Compound  Symmetry  System  Functional  Magnetic moment per atom [Bohr magnetons per atom]
NpSe₃  #11  2D sheet, 2 ML  PBEsol+D4  0.75
RuFeIr₃  -  (001) slab, slab thickness of about 10 Å, indexed in the ordered cell, Ir atoms nearest the surface replaced with Pt  GGA-PBEsol  0.35